First-principles data

Within HSE06+D3(BJ), C₇H₅F₂NO [P2₁] (at a pressure of 6 GPa) is found to have a calculated band gap of 4.27 eV.
Within DFT (r2SCAN), TiVCr₂N₄ [Pmmm] (at a pressure of 6 GPa) is found to have a calculated band gap of 0.00 eV.